formula	symmetry	case	method	remark	result	observed
Lu5YO9	P3m1	-	PET-OMAD-S+D3(BJ) (machine-learned potential)	doubtful: it relaxed to a cell whose proportions differ from the given one's by over 8%	B0 161 GPa	-
Na2LiAlH6	Fm-3m, No. 225	-	DFT-HSE06	-	calculated Eg 3.79 eV	-
Y2CoZnC	P4/mmm	-	DFT-HSE06	-	mean atomic volume 17.8 Å3/atom	-
B8 AlP	-	external pressure of 4 GPa	TPSS	-	calculated Eg 0.00 eV	AlP (phase not stated) at ambient pressure: band gap = 2.45 eV (approximate)
B2NAs	P-4m2	+0.8% uniaxial strain along [001]	GFN1-xTB (tight binding)	-	elastic strain energy 0.657 meV atom⁻¹; uniaxial stress (tension positive) 2.745 GPa	-
SrAl2P2	P6_3/mmc, No. 194	-	TASK	-	effective mass of electrons 0.41 m0	-
PdAuAgIn	I-4m2	-3.6% biaxial strain in the (100) plane	DFT-r2SCAN	-	c 7.515 Å; density ρ 12.82 g cm⁻³; mean distance to the closest neighbouring atom 2.759 Å; shortest center-to-vertex distance in the Au coordination polyhedron 2.771 Å; distance from Au to its farthest first-shell neighbor 3.018 Å; out-of-plane strain ε⊥ for the (100) orientation 5.432 %	-
Hf2Mn3Ga	R-3m, No. 166	-	mBEEF	-	calculated Eg 0.00 eV	-
NaCuS	P6_3/mmc, No. 194	-	HSE03	-	effective mass of electrons 0.19 m0	-
Cu2ZnBr4	P-42m, No. 111	-	DFT-r2SCAN	without LO-TO splitting	maximum zone-center phonon frequency (no LO-TO splitting) 205 cm^-1	-
Mg6TiO8	Fm-3m	-	r2SCAN+rVV10	-	direction-averaged hole mass mh (harmonic mean) 1.953 m0	-
Rb2SrCd2O4	C2/m	-	DFT-PBEsol	-	mean atomic volume 19.5 Å3/atom	-